With DFT-HSE06, we obtain for a substitutional Sb impurity at the Al site in monoclinic ordered Ga0.125Al0.875N in Cm, #8 (an ordered alloy, on the 4b site with 4 N neighbours at a mean 1.89 Å, with the pure elements as reservoirs) (remark: not checked against measurements) a formation energy (E_F = E_g/2) of 6.26 eV, a stable charge state q at midgap E_F of 2 e, a charge-state +2 formation energy (E_F at the VB maximum) of 1.03 eV, a charge-state +1 formation energy (E_F at the VB maximum) of 4.16 eV, a charge-state 0 formation energy (E_F at the VB maximum) of 7.32 eV and a charge-state -2 formation energy (E_F at the VB maximum) of 16.79 eV. Calculations on the reaction AlH3* → AlH2* + H* on Rh(111) with RPBE//rev-vdW-DF2 yield a barrier height from the adsorbed reactant to the transition state of 0.05 eV and a saddle-point energy with respect to the gaseous reactant of -3.05 eV. Calculations on a substitutional F impurity at the O site in hafnon (hafnium silicate) (charge 0, spin 1/2, about Cs symmetry, nucleus: O with 1 Si at 1.65 Å and 2 Hf at 2.15 to 2.18 Å, 2.65 Å from the atom with the most spin) with DFT-HSE06 (remark: this charge is never the stable one; the sign means little, as η is near 1) yield a quadrupolar coupling constant χ of oxygen-17 of -2.72 MHz and a quadrupole asymmetry parameter of 0.97. Calculations on an unsupported 8-cation-layer (101) slab cleaved from ferroelectric o-HfO2 (Pca21) (polar axis c, with 2 H2O taken up on each face and 1 × (H⁺ taken off on the positive face and H⁺ added on the negative face) per 36 Å² cell) with LDA on r2SCAN+rVV10 geometries (remark: not checked against measurements) yield a surface energy σ (mean of both faces, relative to the crystal and free H2O at 0 K) of 0.12 J m⁻², an energy measured from the monoclinic (P21/c) bulk and a reservoir of free H2O at 0 K of 82.1 meV per cation, a ΔE_bulk of the parent phase relative to the m-phase (P21/c) of 48.6 meV per cation and a ΔE_ads per cell for H2O on the clean film (negative for exothermic adsorption) of -9.487 eV. Calculations on the reaction AsH2C(CH3)3(g) → AsHC(CH3)3* + H* (dissociative adsorption) at neighbouring atoms of two dimers in one row (bare Si and bare Si) on clean Si(001)-(2×1) (2.36 nm² cell) with HSE06-D3(BJ)//r2SCAN+rVV10 (remark: not checked against measurements; the path was followed in a higher electronic state) yield a reaction energy from separated reactants to product of -2.56 eV. With harmonic transition-state theory on optB88-vdW//rev-vdW-DF2, we obtain for the reaction Ru(dmpd)2* + H* → Ru(dmpd)* + Hdmpd* on Ru(0001) precovered with 5.0 H per nm² (1.59 nm² cell, Hdmpd: 2,4-dimethyl-1,3-pentadiene, dmpd: 2,4-dimethylpentadienyl) (remark: the same calculation in rev-vdW-DF2 missed its lab check on clean surfaces' barriers; the search may have missed a lower arrangement of the layer; the barrier may be too low, as DFT didn't follow the whole path; DFT didn't follow the whole path; may be too fast, as any rise to the separated fragments isn't counted) a common logarithm of the rate constant of the forward reaction in s⁻¹ per site, at 200 °C and unit coverages of 3.6, a common logarithm of the rate constant of the forward reaction in s⁻¹ per site, at 300 °C and unit coverages of 5.3 and a common logarithm of the rate constant of the forward reaction in s⁻¹ per site, at 400 °C and unit coverages of 6.6. With DFT-HSE06, we obtain for a substitutional C impurity at the Si site next to an O interstitial in low quartz (silica) (charge +1, spin 1/2, about C1 symmetry, nucleus: Si with 4 O at 1.61 to 1.62 Å, 3.75 Å from the atom with the most spin) a N↑ − N↓ in the atom's Voronoi cell of 0.000 electrons. Calculations on Ge-Ge scission by HF2⁻(aq) (Ge model cluster: Ge(GeH3)3-GeH3) (3 further explicit waters, etchant at 1 mol/L, direct path with no adduct) with r2SCAN-D4/SMD//B3LYP-D4 (remark: this method missed its lab check) yield a free energy of the pre-reaction complex with respect to the isolated reactants at 25 °C of 28.9 kJ mol⁻¹, a Gibbs free energy of the intermediate (bond cleaved, new group on the central atom) relative to the separated reactants at 25 °C of 155.6 kJ mol⁻¹, a relative Gibbs energy of TS2 (2 H transfers, 25 °C, separated reactants = 0) of 163.8 kJ mol⁻¹ and a ΔG(separated reactants → product complex) at 25 °C of 53.3 kJ mol⁻¹. With rev-vdW-DF2, we obtain for WO2(CH3)Cl on the (110) surface of tungsten (remark: some starts fell apart, so it may be short-lived) a net QTAIM charge on the adsorbate of -1.41 e, an adsorption-induced work function change at a coverage of one adsorbate per 1.14 nm² of 0.04 eV and a largest harmonic frequency of the adsorbed species of 3022 cm^-1. With PBE0-D3(BJ)//ωB97X-D3(BJ), we obtain for the gas-phase dissociative ionization e⁻ + TiCpCl → TiCl⁺ + Cp + 2 e⁻ (remark: not checked against measurements) a thermodynamic threshold (T = 0 K) of 11.58 eV. Calculations on a Ga atom (bonded to 4 O; 3.78 Å from the defect) at an O vacancy holding one H (charge -1; as H on metal; the missing O was bonded to 1 In, 2 Ga and 1 Zn; nearest metals Zn at 1.6 Å, In at 2.0 Å, Ga at 2.3 Å, In at 3.2 Å and Ga at 3.4 Å) in a-InGaZnO4 at a low density of 5.24 g/cm³ with DFT-r2SCAN (remark: such values missed their lab check; a learned potential made the glass; it may ionize in a larger cell; metals trap two of the electrons, and in HSE06 such forms are almost never as stable as charge +1) yield a nuclear quadrupole coupling constant C_Q of ⁷¹Ga of 13.8 MHz and a η (EFG) of 0.59. With DFT-r2SCAN, we obtain for an O atom (bonded to 4 In; 2.82 Å from the defect) at an O vacancy (charge +2; the missing O was bonded to 3 In and 1 Ga; nearest metals In at 2.2 Å, Ga at 2.2 Å, In at 2.4 Å, In at 2.7 Å and Zn at 3.0 Å) in amorphous InGaZnO_x (In/Ga/Zn molar ratio 4/1/1) (remark: not checked against measurements; a learned potential made the glass; includes a lasting rearrangement of the glass; without the cell's charged background, about 0.2 eV higher per unit of positive charge; with the core hole its sign may differ) an O 1s binding energy shift without final-state effects, relative to the O average in the defect-free film of 0.45 eV and an initial-state ΔBE(O 1s) vs. the same atom without the defect of 0.42 eV. Calculations on the intrinsic stacking fault on (111) in a random zinc-blende In0.5Al0.5P alloy (without segregation) with DFT-r2SCAN (remark: this method missed its lab check) yield a fault energy per unit area of 18.2 mJ/m². Calculations on gas-phase elimination of atomic oxygen from P(O)H⁺ yielding PH⁺ with ωB97M-V//ωB97X-D3(BJ) (remark: not checked against measurements) yield a 0 K dissociation energy of 5.60 eV. Calculations on the gas-phase protolysis SiH3N(CH3)2 + CH3OH → SiH2(N(CH3)2)(OCH3) + H2 with ωB97X-D3(BJ) yield a Si-O distance (new bond, first product) of 1.65 Å, a Mayer bond order (MBO) of the newly formed Si–O bond in the first product of 1.14, a charge on Si in the first product from Hirshfeld population analysis of 0.41 e, an interatomic distance for the second product's new H-H bond of 0.76 Å and a H–H Mayer bond order (newly formed bond, second product) of 1.00. Calculations on the reaction ScCl* → Sc* + Cl* on Sc/Si-terminated ScSi(010) (axes c < a < b) with rev-vdW-DF2 (remark: the program warned about an electronic state) yield a d(Sc–Cl) at the transition state for the bond being cleaved of 3.53 Å, a rigid-slab imaginary frequency at the first-order saddle point, given as a positive number of 84 cm^-1, a net adsorbate charge at the transition state from Bader analysis of -0.42 e and a ZPVE correction to the forward barrier height of -0.01 eV. With DFT-HSE06, we obtain for an O vacancy near the interface of amorphous HfO2 on amorphous InGaZn4O7 (2.7 Å into the amorphous InGaZn4O7 from interface 1, at a site bonded to 1 Ga + 3 Zn) (remark: one site in one model; one charge is only metastable; includes a wider rearrangement of the stack; not converged with the cell's size; a lower structure may be missing; this method missed its lab check; includes rebonding) an unrelaxed trap level (+1 → +2, initial-state geometry) above the valence band top of amorphous InGaZn4O7 of 1.62 eV, a reorganisation energy released in charge state +2 after vertical charge transition from +1 of 1.97 eV and a mass-weighted displacement ΔQ between charge states +2 and +1 of 17.3 amu^½ Å. With DFT-r2SCAN, we obtain for a substitutional Cr impurity at the Ga site in beta-gallium(III) oxide (on the Ga site with 6 O neighbours at a mean 2.00 Å, net spin 2 μB at charge +1 and 3 μB at charge 0) (remark: such values missed their lab check) a PL FWHM (0 K, electron capture, initial charge +1) of 0.56 eV. Calculations on the gas-phase ion-pair formation e⁻ + CuCl(thf) → CuCl⁻ + THF⁺ + e⁻ (thf: tetrahydrofuran) with PBE0-D3(BJ)//ωB97X-D3(BJ) (remark: not checked against measurements) yield a thermodynamic threshold (T = 0 K) of 9.06 eV. Calculations on CF3 adsorbed on the clean Cu(111) surface (coverage 1.14 per nm², intact) with rev-vdW-DF2 yield a shortest adsorbate–surface C–Cu distance of 1.99 Å. Calculations on the ledge along [011] on the (100) surface terminated by the Al layer of cubic ruthenium aluminide in Pm-3m, #221 (unreconstructed, one layer high, from the vicinal (3 -1 1) surface with terraces 6.3 Å wide, third lowest-energy edge termination in PBEsol at midway chemical potentials, whose least coordinated atom is Al with 7 neighbours, with 1 fewer Al atom per period than the crystal and its terraces would have, for the Al atom with 10 neighbours within 3.09 Å) with DFT-PBEsol yield an outward relaxation perpendicular to the vicinal surface relative to the bulk-terminated position of -0.07 Å and an average relative bond-length change Δd/d_bulk of -0.8 %. Calculations on an O atom (neighbours Ga at 1.87 Å (which has 4 O), Ga at 1.93 Å (4 O), Ga at 2.01 Å (4 O); 1.69 Å from the defect) at an O vacancy (charge +2; the missing O was bonded to 3 Ga; nearest metals Ga at 1.7 Å, Ga at 2.1 Å, Ga at 2.2 Å, Ga at 2.4 Å and Ga at 3.2 Å) in amorphous InGaO_x (In/Ga = 1/5) with DFT-r2SCAN (remark: such values missed their lab check; a learned potential made the glass) yield a NQCC C_Q for ¹⁷O of 5.96 MHz and a η (EFG) of 0.23. Calculations on a surface Ge atom (bonded to 4 Ge; 1.6 Å below the surface's top heavy atom; one of 8 alike) of bare Ge(100) slab with p(2×2) dimer buckling with r2SCAN on r2SCAN+rVV10 geometries yield a Bader atomic charge q(Ge) in the electronic ground state of -0.06 e and an atoms-in-molecules (AIM) charge on Ge with the core vacancy present and its charge counted of -0.39 e. Calculations on a Si dangling bond (backed by one Ge, one O and one Si) with As in place of the Si near the interface of HfO2/SiO2 on Si0.75Ge0.25(001) strained to Si (0.6 Å into the Si0.75Ge0.25 from interface 1, the upper (001) face of Si0.75Ge0.25 against SiO2) with DFT-r2SCAN (remark: one site in one model; one charge is only metastable; the same calculation in HSE06 missed its lab check) yield a thermodynamic charge transition level ε(0/-1) referenced to the Si0.75Ge0.25 valence band maximum of 0.87 eV, a thermodynamic charge transition level ε(0/-2) referenced to the Si0.75Ge0.25 valence band maximum of 0.79 eV and a thermodynamic charge transition level ε(-1/-2) referenced to the Si0.75Ge0.25 valence band maximum of 0.71 eV.